| formula | symmetry | case | functional | result |
|---|---|---|---|---|
| InPt2Mg3La3 | P-62m | - | DFT (r2SCAN) | asymmetry parameter of the electric field gradient at La 0.17; asymmetry parameter of the electric field gradient at Mg 0.25 |
| Ir4CoLa2As3 | P-4m2 | - | DFT (r2SCAN) | asymmetry parameter of the electric field gradient at La 0.53 |
| PtRu2Y5 | I4/mcm | - | DFT (r2SCAN) | asymmetry parameter of the electric field gradient at Ru 0.20; electric field gradient (EFG) Vzz at platinum nuclei -8.20 ×10²¹ V/m²; asymmetry parameter of the electric field gradient at Pt 0.00 |
| IrCo | R-3m | 193Ir Mössbauer spectroscopy | DFT (r2SCAN) | asymmetry parameter of the electric field gradient at Ir 0.00 |
| PtPdCo2Ge2 | P4mm | - | DFT (r2SCAN) | asymmetry parameter of the electric field gradient at Pd 0.06 |
| OsHfAs | P-62m | - | DFT (r2SCAN) | asymmetry parameter of the electric field gradient at Hf 0.56; electric field gradient (EFG) Vzz at osmium nuclei 2.41 ×10²¹ V/m²; asymmetry parameter of the electric field gradient at Os 0.76 |
| Ir2TlF11 | Ibam | - | DFT (r2SCAN) | asymmetry parameter of the electric field gradient at Tl 0.23; electric field gradient (EFG) Vzz at iridium nuclei 1.73 ×10²¹ V/m²; asymmetry parameter of the electric field gradient at Ir 0.43; magnitude of e²qQ/h at the Ir site 34.0 MHz; highest NQR transition frequency for Ir 17.5 MHz |
| LaIr2P | Cmcm | - | DFT (r2SCAN) | asymmetry parameter of the electric field gradient at La 0.15 |
| PtCoMoV | Pmmm | - | DFT (r2SCAN) | asymmetry parameter of the electric field gradient at Co 0.58; highest NQR transition frequency for Co 1.79 MHz |
| IrMnZnO6 | P-31c | - | r2SCAN+U | asymmetry parameter of the electric field gradient at Mn 0.12 |
| Zn10Au3Ag3 | P-62m | - | DFT (r2SCAN) | asymmetry parameter of the electric field gradient at Ag 0.10; electric field gradient (EFG) Vzz at gold nuclei -8.84 ×10²¹ V/m²; asymmetry parameter of the electric field gradient at Au 0.43; magnitude of e²qQ/h at the Au site 117 MHz; highest NQR transition frequency for Au 60.2 MHz |
| Rb2MnIr3O12 | R-3m | - | DFT (r2SCAN) | asymmetry parameter of the electric field gradient at Ir 0.07; magnitude of e²qQ/h at the Ir site 346 MHz; highest NQR transition frequency for Ir 173 MHz |
| Au6PdHf | C2/m | - | DFT (r2SCAN) | asymmetry parameter of the electric field gradient at Pd 0.01 |
| PtNiMnTa | Pmmm | - | DFT (r2SCAN) | asymmetry parameter of the electric field gradient at Ni 0.08 |
| IrMn3Ta2 | R-3m | - | DFT (r2SCAN) | asymmetry parameter of the electric field gradient at Mn 0.37 |
| PtRh3Ni3 | R-3 | - | DFT (r2SCAN) | asymmetry parameter of the electric field gradient at Rh 0.55 |
| PtRhMn2 | P4/mmm | - | DFT (r2SCAN) | asymmetry parameter of the electric field gradient at Mn 0.09 |
| MnBaSe3 | P6_3/mmc | - | r2SCAN+rVV10 | asymmetry parameter of the electric field gradient at Mn 0.02 |
| Al2Pt8Pd | C2/m | - | DFT (r2SCAN) | asymmetry parameter of the electric field gradient at Pd 0.77 |
| Ir4RhLa2B4 | Fmmm | - | DFT (r2SCAN) | asymmetry parameter of the electric field gradient at Rh 0.51 |
| AuMgBa2 | P4/mmm | - | DFT (r2SCAN) | asymmetry parameter of the electric field gradient at Au 0.00; magnitude of e²qQ/h at the Au site 96.0 MHz; highest NQR transition frequency for Au 48.0 MHz |
| Fe2LaSiN | Cmcm | - | DFT (r2SCAN) | asymmetry parameter of the electric field gradient at Fe 0.28 |
| Pt2NiCo5 | Pbam | - | DFT (r2SCAN) | asymmetry parameter of the electric field gradient at Ni 0.25; electric field gradient (EFG) Vzz at platinum nuclei 0.92 ×10²¹ V/m²; asymmetry parameter of the electric field gradient at Pt 0.80 |
| BiCoLa3 | Pm-3m | - | r2SCAN+rVV10 | asymmetry parameter of the electric field gradient at La 0.00 |
| Ir4Fe3W | C2/m | - | DFT (r2SCAN) | asymmetry parameter of the electric field gradient at W 0.47 |
| BaSr2CaRh | P4/mmm | - | DFT (r2SCAN) | asymmetry parameter of the electric field gradient at Sr 0.10 |
| BaSrAuGe2Si | Fmmm | - | DFT (r2SCAN) | asymmetry parameter of the electric field gradient at Si 0.10 |
| Ta2Ni2Pt | P4/mbm | - | DFT (r2SCAN) | asymmetry parameter of the electric field gradient at Ta 0.76 |
| La3GaN | Cmcm | - | r2SCAN+rVV10 | asymmetry parameter of the electric field gradient at N 0.02 |
| Pt4PdMn3 | Cmmm | - | DFT (r2SCAN) | asymmetry parameter of the electric field gradient at Pd 0.26 |
| IrMgLaSi2 | I-4m2 | - | DFT (r2SCAN) | asymmetry parameter of the electric field gradient at Si 0.92 |
| LaCaP | I4/mmm | - | r2SCAN+rVV10 | asymmetry parameter of the electric field gradient at La 0.00; asymmetry parameter of the electric field gradient at P 0.00 |